Crystal	Symmetry	System	Method	Remark	Result
nitrogen substituting for oxygen in amorphous indium gallium oxide with In:Ga = 1:2	-	O site, original bond lengths 1.82 Å (Ga), 2.10 Å (In), 2.21 Å (In), Fermi energy at the CBM, relative to ½N2 and ½O2	DD-PBE0	a learned potential made the glass; not checked against measurements, and a related check on crystals missed; a single hole may be bound too weakly; one site in one model	defect formation energy, q = 0 4.55 eV
beta-Ga2O3	C2/m	Co on Ga's site, charge +1, spin 1/2, on the Ga site with 6 O at a mean 2.00 Å, about Cs symmetry, nucleus: Ga with 6 O at 1.92 to 2.13 Å, 3.09 Å from the atom with the most spin, mean of 2 alike	HSE06	the isotropic part lacks core polarization	gallium-69 hyperfine parameter along the principal axis of weakest coupling 8.49 MHz; ⁶⁹Ga A-tensor eigenvalue of intermediate magnitude 8.80 MHz; ⁶⁹Ga A-tensor eigenvalue of largest magnitude 11.8 MHz
gas-phase reaction Zr(tBu)4 → Zr(tBu)3 + tBu	-	-	ωB97M(2)//PBE0-D3(BJ)	not checked against measurements	BDE at 298 K 262.7 kJ mol⁻¹
isolated system of one neutral argon atom and one neutral gallium atom	-	unrestricted formalism, lowest electronic state obtained	scalar-relativistic r2SCAN	-	total spin squared ⟨S²⟩ at an interatomic distance of 3 Å 0.76; total spin squared ⟨S²⟩ at an interatomic distance of 3.25 Å 0.76
a-InGaZnO4 cooled at a rate of 270 × 10¹² K/s	-	Ga atom (bonded to 4 O; 3.25 Å from the defect) at an O vacancy holding two H (charge 0; as two H on metals; the missing O was bonded to 1 In, 1 Ga and 2 Zn; nearest metals Ga at 1.8 Å, Zn at 2.0 Å, In at 2.2 Å, Zn at 2.3 Å and In at 3.6 Å)	HSE06 on r2SCAN geometries	such values missed their lab check; a learned potential made the glass	⁷¹Ga C_Q 22.2 MHz
monoclinic hafnia	P21/c	Au in an interstitial position, spin magnetic moments of 1 and 0 μB in charge states 0 and -1, respectively	HISS	one charge is never the lowest (negative U); one vibration describes it poorly; such barriers missed their lab check, and real ones can be far lower	classical barrier to electron trapping by the defect in charge state 0, from configuration-coordinate curves 0.63 eV; Marcus activation energy for electron capture by the defect in charge state 0 0.11 eV
reaction Co(tmeda)Cl2* + Si* → Co(tmeda)Cl* + SiCl* on Si-terminated CoSi2(111)	-	tmeda: tetramethylethylenediamine	RPBE//rev-vdW-DF2	only an estimate, as no saddle converged	activation barrier from reactants adsorbed at infinite separation 0.64 eV
gaseous O2CH	-	name: the neutral radical of the formato ligand	ωB97M-V//ωB97X-D3(BJ)	-	adiabatic EA 3.50 eV
gas-to-solid reaction forming one TaSi2(s) from TaF5(g) and 13/2 SiH3Cl(g), with 5/4 SiF4(g), 13/4 SiH2Cl2(g) and 13/2 H2(g) as by-products	-	-	rev-vdW-DF2	this method missed its lab check, putting depositions too far uphill	E_elec(products) − E_elec(reactants) -3.17 eV; ΔG_rxn (200 °C, each gas at 1 bar) -4.69 eV; ΔG_rxn (300 °C, each gas at 1 bar) -4.98 eV; ΔG_rxn (400 °C, each gas at 1 bar) -5.27 eV
gaseous Co(SiH3)(CO)4	-	name: tetracarbonyl(silyl)cobalt	ωB97X-D3(BJ)	-	max. bond angle C-Co-Si 180 degrees
Ni2Lu Laves phase	Fd-3m	r2SCAN-relaxed structure	r2SCAN + Boltzmann transport with a constant mean free path	this method missed its lab check; the bands' parts of the mean Hall coefficient nearly cancel, so unequal scattering could change even its sign	ordinary low-field Hall coefficient RH at 295 K (negative for electrons) 1.15 ×10⁻¹⁰ m³/C
near-interface O vacancy in Al2O3/4H-SiC(0001)	-	amorphous Al2O3 on 4H-SiC(000-1) (C face), interface no. 2, 2.2 Å from the interface into the Al2O3, site with 3 Al nearest neighbours	HISS	one site in one model; includes a wider rearrangement of the stack; not converged with the cell's size; a lower structure may be missing; the same calculation in HSE06 missed its lab check	(+2/0) charge transition level above the VBM of 4H-SiC 2.12 eV
Ge (Fd-3m) with Ga on 3.12% of the Ge sites (1.4×10²¹ cm⁻³)	-	periodic array of neutral dopants, at the undoped r2SCAN lattice, no spin-orbit coupling, conduction band edge taken at L	TASK on r2SCAN geometries	not checked against measurements	band velocity at EF normalised to the undoped value after correction for band folding by the dopant array 1.01; Fermi-surface spectral weight of the unfolded band 92 %; Ga contribution to the band at the Fermi level 5.2 %; projected weight of the undoped band on the atom to be replaced, at the Fermi surface 3.1 %
amorphous Si3N4 with 4.3 NH2 and 4.3 NH per nm²	-	reaction N-H* + AlEt3 → N-AlEt2* + C2H6 (AlEt3 = triethylaluminium), 1.16 nm² cell, gas at 10 Pa	transition-state theory on rev-vdW-DF2//r2SCAN+rVV10	this method missed its lab check on sticking probabilities; its edge-sharing tetrahedra may be unusually reactive; one patch of a glass that a learned potential made; the slab has a lower form	Arrhenius Ea of the reaction from the adsorbed state at 250 °C 0.85 eV; log10 of the rate constant from the adsorbed state in s⁻¹ at 250 °C 4.1; log10 of the reverse rate constant in s⁻¹ at 250 °C 1.8; log10 of the reaction probability per impingement at T = 250 °C -0.9
H2O2-induced Si–C bond oxidation in aqueous medium for a cluster mimicking low-k SiOC:H (Si(OSiH3)3-CH3)	-	1 M etchant, +3 explicit H2O, multi-step oxidation	PBE0-D3(BJ)/SMD//B3LYP-D4	this method missed its lab check	overall free-energy barrier ΔG‡ (25 °C, largest climb from the reactants or any earlier minimum) 164.5 kJ mol⁻¹; log10(k_Eyring/s⁻¹) per bond at 25 °C with 1 mol/L etchant -16.0
subsurface interstitial O under the Al-terminated θ-CuAl2(001) surface	-	1.4 O atoms/nm², most stable site up to 2.15 Å deep	RPBE on rescaled rev-vdW-DF2 geometries	the same calculation in rev-vdW-DF2 missed its lab check on pure metals	absorption energy E_abs (O from gaseous H2O minus H2, negative values exothermic) -0.74 eV; energy with respect to surface-adsorbed O 0.94 eV